Simulation summary

Calculations on the reaction H* + H* → H2(g) (recombinative desorption) at two neighbouring top atoms (Ga-H and Ga-H) on H-covered GaN(0001), with one Si atom in the nearest like top site that isn't bonded to the site (0.75 ML H coverage, 1.05 nm² surface cell) with ωB97M-V//r2SCAN+rVV10 (remark: r2SCAN+rVV10 missed its lab check on barriers; its electronic state is in doubt) yield an energetic span of the reaction path, desorption included (largest rise from any state to a later one) of 2.54 eV.
Calculations on a free pair of neutral argon and rhodium atoms (lowest electronic state found, relative to the separated-atom limit) with scalar-relativistic r2SCAN (remark: not checked against measurements) yield an interaction energy ΔE_int at 1.2 Å of 46.34 eV, an interaction energy ΔE_int at 1.3 Å of 30.33 eV, an interaction energy ΔE_int at 1.4 Å of 19.86 eV, an interaction energy ΔE_int at 1.5 Å of 12.95 eV, an interaction energy ΔE_int at 1.6 Å of 8.395 eV and an interaction energy ΔE_int at 1.8 Å of 3.204 eV.
With PBE0-D3(BJ), we obtain for the gas-phase reaction Hf(OMe)4 → HfH(OMe)3 + HCHO a magnitude of the imaginary frequency at the transition state of 200 cm⁻¹, a d(C-H) of the breaking bond in the transition state of 2.475 Å, a d(Hf-O) of the breaking bond in the transition state of 2.622 Å and a Hf-H distance of the forming bond at the TS of 1.883 Å.
With PW6B95-D3(BJ)//ωB97X-D3(BJ), we obtain for the reactant complex of the gas-phase reaction RuCp2 + C6H5OH → Ru(OC6H5)Cp + CpH (singlet; second reactant: a molecular model of a phenolic hydroxyl; surface modeled: an oxidised carbon mask, or a resist) (remark: not checked against measurements) an enthalpy relative to the separated reactants at 298 K of -31.4 kJ/mol.
Calculations on the aqueous conversion of [Zn(CH3O3S)(H2O)5]⁺ (octahedral, singlet, ligand bound by 1 sulfuryl O) to [Zn(CH3O3S)(H2O)4]⁺ (trigonal bipyramidal, singlet, ligand bound by 1 sulfuryl O) (balanced by liquid water; ligand, in any protonation state: methanesulfonate) with LC-ωPBE-D3(BJ)/SMD//B3LYP-D4 with no outer waters (remark: not checked against measurements) yield a standard Gibbs free energy change at 25 °C of 4.3 kJ/mol.
With B2GP-PLYP-D3(BJ)//ωB97X-D3(BJ), we obtain for the gas-phase dissociation EtPO3H2 → CH2P(O)(OH)2 + CH3 (parent molecule: ethylphosphonic acid) (remark: not checked against measurements) a bond dissociation energy D_0 of 3.76 eV.
Calculations on gaseous MoCl4(NEt2) (name: tetrachloro(diethylamido)molybdenum) with ωB97M-V//ωB97X-D3(BJ) (remark: not checked against measurements; far from the other functionals; the ion is at best metastable) yield an adiabatic ionization energy of 8.43 eV.
With r2SCAN on HSE06 geometries, we obtain for interstitial H next to interstitial O in InGaZnO4 (P2/m) (Ga and Zn ordered in rows, charge 0, spin 1/2, about C1 symmetry, nucleus: O with 1 H at 0.97 Å, 1 Ga at 1.86 Å and 2 Zn at 1.97 to 2.20 Å, part of the defect, 2.23 Å from the atom with the most spin) (remark: this charge is never the stable one; in a test radical the isotropic part was over 25% off the all-electron value) an isotropic hyperfine interaction with the oxygen-17 nucleus of -41.8 MHz and an axial component of the ¹⁷O hyperfine tensor, (A∥ − A_iso)/2 of -26.6 MHz.
Calculations on an O atom (bonded to 2 In and 2 Ga at 1.87 to 2.28 Å) in amorphous oxide of In and Ga in the atomic ratio 1:2 (defect-free quenched configuration #1) with r2SCAN with semicore states (remark: such values missed their lab check; a learned potential made the glass) yield an oxygen-17 quadrupolar coupling C_Q of 2.50 MHz.
Calculations on gaseous CHF=CF⁺ (cation of: 1,2-difluorovinyl radical) with ωB97M-V//ωB97X-D3(BJ) (remark: a ground state's spin is unsure) yield a ground-state spin multiplicity (2S + 1) of 1.
With ωB97X-D3(BJ), we obtain for gaseous Rh(allyl)3 (name: tris(allyl)rhodium) a distance from the Rh centre to the nearest ligand C atom of 2.128 Å, a longest center-to-ligand Rh–C distance of 2.208 Å, a smallest allyl-Rh-allyl angle of 117 degrees and a largest allyl-Rh-allyl angle of 122 degrees.
With r2SCAN+rVV10, we obtain for single Ca atom on freestanding monolayer 1H-WS2 with one W and three adjacent S atoms removed from the upper face (initial adsorption site, atom arriving from below) a Bader charge on the Ca atom of 1.51 e, a Hirshfeld spin population of Ca, N↑ − N↓ of 0.00 μB, a M_tot of 0 μB, a d_min(Ca–S) of 2.66 Å and a d_min(Ca–W) of 3.16 Å.
Calculations on the rupture of the Si–N linkage of Si(OH)3-NHSiH3, a molecular model of silicon nitride, by HF together with H3PO4 in aqueous medium (reactants plus 3 explicit H2O, preformed etchant complex conc. 1 M, associative mechanism) with ωB97M-V/SMD//B3LYP-D4 (remark: this method missed its lab check; ωB97M-V's Si-N barriers are far below those from measured etch rates) yield a gas-phase electronic contribution to ΔG‡ at 25 °C of -0.5 kJ/mol, a solvation contribution to the Gibbs free energy of activation (implicit solvent, 25 °C) of -30.8 kJ/mol, a ΔZPVE term in ΔG‡ (25 °C) of 13.2 kJ/mol, a thermal contribution to the activation enthalpy (excluding zero-point energy) at 25 °C of -4.5 kJ/mol and a ΔG‡ − ΔH‡ at 25 °C (entropic term, −TΔS‡) of 64.6 kJ/mol.
With r2SCAN+rVV10, we obtain for the reaction OMe* → O* + CH3* (ligand's decomposition on a metal; following MeOH → OMe* + H) on pristine Ru(0001) surface (1.01 nm² slab cell) a transition-state interatomic distance of the O–C bond broken in the reaction of 1.87 Å and a lower bound on the imaginary frequency of the transition state of 695 cm⁻¹.
Calculations on phosphorus vacancies in gallium phosphide (GaP) (q = +3, defect density 1×10²⁰ cm⁻³, without phonon-carrier scattering) with r2SCAN + T-matrix and Boltzmann transport (remark: this method missed its lab check on dopants that give free carriers; the defect's scattering is probably a little low; a lower structure may have been missed; this charge state may not be the stable one) yield a lattice thermal conductivity κ_L at 300 K for a boundary mean free path of 20 nm of 5.35 W/m-K, a lattice thermal conductivity κ_L at 300 K for a boundary mean free path of 100 nm of 9.77 W/m-K and a lattice thermal conductivity κ_L at 300 K for a boundary mean free path of 1000 nm of 15.7 W/m-K.
Calculations on one Cl atom replacing one Si atom 2.7 Å under the Si-terminated (011) face of IrSi (crystal axes b, a, c in order of increasing length) with rev-vdW-DF2 (remark: a whole plane shifted sideways, so it may depend on the slab's size) yield a signed vertical distance of Cl above the clean slab's top atoms of -2.75 Å, a deviation of the chlorine atom from the regular lattice position of 0.18 Å, a distance between Cl and the closest Ir atom of 2.44 Å, a distance between Cl and the closest Si atom of 2.83 Å, a Cl Bader charge of -0.34 e and a maximum host-atom displacement of 0.59 Å.
Calculations on randomly distributed substitutional Ru on Si sites in ruthenium monosilicide (RuSi) (Pm-3m, no. 221) (concentration 12% on the silicon sublattice, 6.1 per 100 sites overall) with LDA on PBEsol geometries yield an electronic density of states at the Fermi energy, N(E_F) of 0.34 states/(eV atom).
Calculations on the (211) facet of nickel monoaluminide (NiAl) (Pm-3m, no. 221) with optB88-vdW//rev-vdW-DF2 (remark: not checked against measurements) yield an E_surf of 1.95 J m⁻².
Calculations on a Hf atom (bonded to 8 O at 2.07 to 2.42 Å; 3.3 Å into the amorphous HfO2 from the electrode's outer plane) in a stack of sandwich of non-crystalline HfO2 between TiN(001) slabs (oxygen content raised by 5.2 atoms per nm²) with LAK ΔSCF on r2SCAN geometries (remark: atoms' shifts narrowly missed their lab check; one small model of the interface; the stack has a lower, rebuilt form; the oxide's binding energies are probably too high) yield a ΔE_B(Hf 4f) relative to HfF4 vapor (solid referred to the Fermi level, vapor to the vacuum level) of -8.04 eV.
With HSE06 on r2SCAN geometries, we obtain for an O atom (bonded to 1 In, 1 Ga and 2 Zn at 1.89 to 2.33 Å) in a-InGaZnO (In:Ga:Zn = 1:3:2) (defect-free quenched configuration #2) (remark: such values missed their lab check; a learned potential made the glass; the sign means little, as η is near 1) an oxygen-17 quadrupolar coupling C_Q of -3.84 MHz.
Calculations on ZrAuGa (P-6m2) with r2SCAN + Boltzmann transport with electron-phonon scattering (remark: this method missed its lab check on Hall coefficients for a constant mean free path) yield an ordinary Hall coefficient R_0 at 295 K in a weak field parallel to a (negative for electron-like carriers) of 39.5 ×10⁻¹⁰ m³/C, a 295 K low-field ordinary Hall coefficient (B along c, electrons negative, holes positive) of 60.6 ×10⁻¹⁰ m³/C, a low-field ordinary Hall constant at 295 K, averaged over field directions (positive if hole-like) of 46.5 ×10⁻¹⁰ m³/C and a 295 K Hall mobility calculated from directional means (phonon scattering only) of 86 cm2/V·s.
With r2SCAN+rVV10, we obtain for an inhibitor layer of imidazole (bound by imidazole → C3H3N2* + ½ H2) on pristine Cu(111) (0.7 molecules per nm² in a 1.48 nm² surface cell) a van der Waals surface coverage of 0.13, a diameter of the largest gap in the layer of 10.2 Å and a mean height of the topmost atoms of the molecules above the surface of 4.9 Å.
With B2GP-PLYP-D3(BJ)//ωB97X-D3(BJ), we obtain for the gas-phase dissociation AsH2(SMe) → AsH(SMe) + H (remark: not checked against measurements) a bond dissociation energy D_0 of 2.75 eV.
Calculations on HF on clean anatase TiO2(101) (intact molecule, surface coverage 0.86 nm^-2) with RPA@PBEsol//r2SCAN+rVV10 (remark: not checked against measurements) yield an energy of adsorption, negative when adsorption is favorable of -0.48 eV.
With DFT-PBEsol, we obtain for substitutional palladium (Pd_W) in tungsten (W) (remark: this method missed its lab check) a relaxation volume ΔV_rel of -0.6 Å3, a dE_f/dε for biaxial strain in the (110) plane, tension positive of 15 meV/% and a ∂E_form/∂ε for [100] uniaxial loading with free lateral relaxation, tensile strain positive of 6 meV/%.
Calculations on the reaction SiH3CH3(g) → SiH2CH3* + H* (dissociative adsorption) at neighbouring atoms of two dimers in one row (bare Ge and bare Ge) on 2×1 reconstruction of the clean Si(001) surface (2.36 nm² slab cell) with transition-state theory on rev-vdW-DF2//r2SCAN+rVV10 (remark: r2SCAN+rVV10 missed its lab check on barriers; a state with two lone dangling bonds may have a lower, spin-polarized form) yield a log10 of the reaction rate per free site in s⁻¹ from the gas at 1 Torr and 400 °C of 0.4, a log10 of the reaction rate per free site in s⁻¹ from the gas at 1 Torr and 600 °C of 0.8, a log10 of the reaction rate per free site in s⁻¹ from the gas at 1 Torr and 800 °C of 1.1, a log10 of the reaction rate per free site in s⁻¹ from the gas at 1 Torr and 1000 °C of 1.3, a log10 of the rate constant in s⁻¹ from the adsorbed state at 400 °C of 7.7 and a log10 of the rate constant in s⁻¹ from the adsorbed state at 600 °C of 8.7.
Calculations on Ir2CaGe2 (I4/mmm, no. 139) (crystal structure from r2SCAN) with DFT-r2SCAN yield a product of bulk resistivity and electron mean free path for current along a, with constant mean free path of 23.0 ×10⁻¹⁶ Ω m², a product of bulk resistivity and electron mean free path for current along c, with constant mean free path of 14.3 ×10⁻¹⁶ Ω m² and a resistivity-mean free path product ρλ in the constant-λ approximation (from the orientationally averaged conductivity) of 19.1 ×10⁻¹⁶ Ω m².
With detailed balance with unit sticking on rev-vdW-DF2, we obtain for surface-bound SiBr3I on silicon-terminated tetragonal WSi2(112) (remark: this method missed its lab check on binding energies; an adsorbate has partly split) a log10 of the rate constant for desorption in s⁻¹ at 200 °C of 5.1, a log10 of the rate constant for desorption in s⁻¹ at 300 °C of 7.0 and a log10 of the rate constant for desorption in s⁻¹ at 400 °C of 8.2.
Calculations on an MFM capacitor at 0 V (ferroelectric: Pca21 Hf0.5Zr0.5O2 (111), both electrodes: Cr (111)) (MFM stack with abrupt interfaces, single-domain ordered-alloy FE of 6 cation layers, BCC chromium strained to the FE lattice, P counted from nonpolar cubic fluorite) with RPBE on r2SCAN+rVV10 geometries (remark: the same calculation in HSE06 missed its lab check; the electrode is strained by up to 6.0%; sensitive to spin) yield an electron Schottky barrier height with polarization pointing away from the interface of 0.94 eV, an electron barrier Φ_e at the interface with positive bound polarization charge of 1.32 eV, a Φ_p (P pointing away from the interface) of 3.21 eV and a p-type SBH (polarization into the interface) of 2.83 eV.
With a collision-limit estimate on ωB97M-V//PBE0-D3(BJ), we obtain for the gas-phase reaction Ru(dmpd)2 → Ru(dmpd) + dmpd (dmpd: 2,4-dimethylpentadienyl) (remark: not checked against measurements; unsure, as CCSD(T) disagrees) an upper bound on log10(k∞/s⁻¹) at 200 °C of -28.7, an upper bound on log10(k∞/s⁻¹) at 300 °C of -19.8 and an upper bound on log10(k∞/s⁻¹) at 400 °C of -13.5.
With ωB97M-V//ωB97X-D3(BJ), we obtain for the gas-phase dissociation Hf(vinyl)Cl3⁺ → Hf(vinyl)Cl2 + Cl⁺ (remark: not checked against measurements) a fragmentation energy at 0 K of 8.79 eV.
With DFT-PBEsol, we obtain for interstitial N in Ni2Al3 (P-3m1) (remark: not checked against measurements) a ΔE_f relative to the most stable N site (Ni-rich limit set by E_f = 0 for a native defect) of 0.00 eV, a ΔE_f relative to the most stable N site (Al-rich limit set by E_f = 0 for a native defect) of 0.82 eV and a formation energy relative to the most stable N site, at the midpoint of the chemical potential range of 0.36 eV.